Within PET-OMAD-S (machine-learned potential), BeCd4Se6Zn [Cm] is found to have a lowest optical phonon at the zone centre (negative if imaginary) of 40.02 cm⁻¹.

FeCo2Ga3 [P4/mmm] was studied in GGA-PBEsol, where its lowest optical phonon at the zone centre (negative if imaginary) equals 127.5 cm⁻¹.

Ta4NbTiC3 [P3m1] was studied in MACE-MPA-0 (machine-learned potential), where its lowest optical phonon at the zone centre (negative if imaginary) equals 46.42 cm⁻¹.

Al3GaSb2Bi2 [Fmm2] (-2% uniaxial strain along [010]) was studied in r²SCAN, where its lowest optical phonon at the zone centre (negative if imaginary) equals 53.31 cm⁻¹.